DFT results

1. gas-phase unimolecular decomposition of the MoClBr$_2$ cation to MoBr$_2$ + Cl⁺: ωB97M-V//ωB97X-D3(BJ) (remark: not checked against measurements) dissociation energy D_0 7.96 eV
2. hcp Ru(0001) / D022 Al3Ti(112) junction, lower crystal first, 13:3 ratio of surface cells, max. strain 2%, 21° between close-packed directions of adjacent crystals: RPBE (remark: the same calculation in r2SCAN missed its lab check; an idealized interface) W$_{adh}$, Al$_3$Ti on Ru 3.49 J/m2
3. 4H-CSi (P6$_3$mc, #186), point defect Ta$_\text{i}$, ground-state structure at each charge state q: DD-r²SCAN (remark: not checked against measurements) minimum eigenvalue of the elastic dipole tensor P(q = +2), electron chemical potential at the VBM (positive for a defect that expands the host) 24.6 eV, middle eigenvalue of the elastic dipole tensor, charge state +2, E$_F$ at the valence band maximum (positive for lattice expansion) 27.4 eV, highest principal component of the elastic dipole tensor, P$_{max}$ (charge state +2, Fermi level at the valence band maximum, positive for expansion of the host) 27.8 eV
4. surface-bound CNH$_2$ on silicon-terminated tetragonal MoSi$_2$(112): optB88-vdW//rev-vdW-DF2 (remark: the same calculation in rev-vdW-DF2 missed its lab check) formation energy relative to CH$_4$(g), NH$_3$(g) and H$_2$(g) 1.52 eV
5. Si(100)-(2×1) surface with every surface dimer terminated by one F per atom, etch step (*Ge)(*Si)SiF2 → the surface without it + SiF2(g) (SiF2 leaving; once the site has reacted with 1 F2; Ge in place of one of the site's Si neighbours), lateral cell area of 1.18 nm²: r²SCAN+rVV10 (remark: not checked against measurements) energy change of the surface reaction up to the adsorbed products, without desorption 2.72 eV
6. Cu monomer on Mo(110) with a quarter of the first-layer atoms replaced by Au: r²SCAN+rVV10 (remark: the added element's arrangement is assumed) nearest Mo neighbor distance in the transition-state geometry of the most favorable hop 2.42 Å, elevation above the unadsorbed surface's outermost atom at the activated state of the easiest hop 1.72 Å, Bader charge at the transition state of the lowest-barrier hop -0.01 e, magnitude of the adatom's Hirshfeld spin moment at the transition state of the lowest-barrier hop 0.00 Bohr magnetons
7. SiBr$_2$I$_2$/TaSi$_2$(10$\bar{1}$2) (Si-terminated): detailed balance with unit sticking on rev-vdW-DF2 (remark: this method missed its lab check on binding energies) log10(k$_{des}$/s⁻¹) at 200 °C 11.0, log10(k$_{des}$/s⁻¹) at 300 °C 12.0, log10(k$_{des}$/s⁻¹) at 400 °C 12.8
8. InGaZnO$_4$ (amorphous, quench rate = 270 K/ps), Ga atom (neighbours O at 1.80, 1.84 and 1.85 Å; nearest metal Zn at 2.88 Å; 1.98 Å from the defect) with the most spin in its sphere at an O vacancy (charge +1; the missing O was bonded to 2 Ga and 1 Zn; nearest metals Ga at 1.8 Å, Ga at 2.0 Å, Zn at 2.5 Å, Zn at 3.1 Å and In at 3.3 Å): LAK on r²SCAN geometries (remark: a learned potential made the glass; this form is never the stable one in HSE06) atomic s spin population ρ$_s$ in the PAW sphere 0.047 electrons, p component of the local spin magnetization in the PAW sphere 0.064 electrons, on-site d spin population (PAW sphere) 0.006 electrons
9. Langmuir–Hinshelwood step acac(a) + CH$_3$OH(a) → Hacac(a) + CH$_3$O(a) over Ni(111), Hacac: acetylacetone (enol), acac: acetylacetonate: r²SCAN+rVV10//rev-vdW-DF2 (remark: the same calculation in rev-vdW-DF2 missed its lab check) E$_{TS}$ − E$_{IS}$, with the reactants adsorbed separately as the initial state 0.15 eV
10. monolayer MoS$_2$ with F_S substitutions at a density of 8.6 nm⁻², removal of one surface atom as SF4(g), lateral cell area of 1.40 nm²: r²SCAN+rVV10 (remark: not checked against measurements; a rebuilt layer, which a real surface needn't reach; an upper bound) E$_{removal}$ (easiest site found, any ligands from the surface) 15.12 eV
11. zinc-blende InP (F-43m), O on P's site, charge +1: HSE06 hybrid DFT isotropic on-site force constant of O 5.2 eV/Å²
12. Si(GeH$_3$)$_2$(OH)-SiH$_3$/HF$_2$⁻ etch reaction (SiGe cluster model, Si-Si bond breaking, aqueous), associative attack at 1 molar etchant, with 3 more water molecules included explicitly: ωB97M-V/SMD//B3LYP-D4 (remark: this method missed its lab check; the change with temperature is unreliable) overall free-energy barrier ΔG‡ (80 °C, largest climb from the reactants or any earlier minimum) 85.6 kJ mol⁻¹, log10 of the Eyring rate constant per bond (s⁻¹) at 80 °C and 1 M etchant 0.2